First-principles data

At the DFT-r2SCAN level, B2 AgF shows an onset of interband transitions of 1.40 eV, an αs (opaque sample) of 84 %, a visible light transmission (VLT) through a 10 nm film of 83 % and an average imaginary part of the interband relative permittivity (800–2500 nm) of 0.47.
According to r2SCAN+rVV10, CaIn2Sb2 in R-3m has an onset of interband transitions of 0.90 eV, an αs (opaque sample) of 58 %, a visible light transmission (VLT) through a 10 nm film of 27 %, a width of the photon-energy range with hyperbolic dispersion of 0.00 eV and an average imaginary part of the interband relative permittivity (800–2500 nm) of 1.7.
At the r2SCAN+rVV10 level, H2Se2Ti in C2/m, #12 shows an onset of interband transitions of 0.45 eV, an αs (opaque sample) of 66 %, a visible light transmission (VLT) through a 10 nm film of 70 %, a width of the photon-energy range with hyperbolic dispersion of 0.03 eV and an average imaginary part of the interband relative permittivity (800–2500 nm) of 9.9.
At the DFT-r2SCAN level, PScSe in Pnma, #62 shows an onset of interband transitions of 0.38 eV, an αs (opaque sample) of 57 %, a visible light transmission (VLT) through a 10 nm film of 28 %, a width of the photon-energy range with hyperbolic dispersion of 0.00 eV and an average imaginary part of the interband relative permittivity (800–2500 nm) of 7.0.
According to DFT-r2SCAN, C2Sc3Se2Y in P3m1, #156 has an onset of interband transitions of 0.77 eV, an αs (opaque sample) of 63 %, a visible light transmission (VLT) through a 10 nm film of 34 %, a width of the photon-energy range with hyperbolic dispersion of 0.00 eV and an average imaginary part of the interband relative permittivity (800–2500 nm) of 3.7.
According to DFT-r2SCAN, gadolinium yttrium nitride (Gd2YN3) in P-3m1, #164 has an onset of interband transitions of 0.36 eV, an αs (opaque sample) of 72 %, a visible light transmission (VLT) through a 10 nm film of 57 %, a width of the photon-energy range with hyperbolic dispersion of 0.00 eV and an average imaginary part of the interband relative permittivity (800–2500 nm) of 5.1.
At the DFT-r2SCAN level, GdAl3C3 in P63/mmc shows an onset of interband transitions of 0.85 eV, an αs (opaque sample) of 69 %, a visible light transmission (VLT) through a 10 nm film of 49 %, a width of the photon-energy range with hyperbolic dispersion of 0.00 eV and an average imaginary part of the interband relative permittivity (800–2500 nm) of 2.3.
According to DFT-r2SCAN, the Ti-Rh-Zn-Al compound TiRhZnAl in F-43m, #216 has an onset of interband transitions of 0.97 eV, an αs (opaque sample) of 44 %, a visible light transmission (VLT) through a 10 nm film of 23 % and an average imaginary part of the interband relative permittivity (800–2500 nm) of 20.
According to DFT-r2SCAN, the Li-Sm-Bi compound Li3SmBi2 in P-3m1, #164 has an onset of interband transitions of 0.95 eV, an αs (opaque sample) of 56 %, a visible light transmission (VLT) through a 10 nm film of 32 %, a width of the photon-energy range with hyperbolic dispersion of 0.00 eV and an average imaginary part of the interband relative permittivity (800–2500 nm) of 5.2.
According to r2SCAN+rVV10, lanthanum yttrium phosphide (La2YP3) in P-3m1, #164 has an onset of interband transitions of 0.34 eV, an αs (opaque sample) of 65 %, a visible light transmission (VLT) through a 10 nm film of 45 %, a width of the photon-energy range with hyperbolic dispersion of 0.00 eV and an average imaginary part of the interband relative permittivity (800–2500 nm) of 9.4.
According to DFT-r2SCAN, AgAuNb2S4 in P-3m1 has an onset of interband transitions of 0.72 eV, an αs (opaque sample) of 61 %, a visible light transmission (VLT) through a 10 nm film of 39 %, a width of the photon-energy range with hyperbolic dispersion of 0.00 eV and an average imaginary part of the interband relative permittivity (800–2500 nm) of 6.6.
At the r2SCAN+rVV10 level, 1T-SSeTi shows an onset of interband transitions of 0.32 eV, a plasmonic FOM (−Re ε/Im ε) at 633 nm of 0.23, an αs (opaque sample) of 58 %, a visible light transmission (VLT) through a 10 nm film of 49 %, a width of the photon-energy range with hyperbolic dispersion of 0.00 eV and an average imaginary part of the interband relative permittivity (800–2500 nm) of 13.